DFT results

CuF₃ (R3̄c), +1.2% biaxial strain in the (10-10) plane by HSE06 hybrid DFT -> volume per atom 12.0 Å³/atom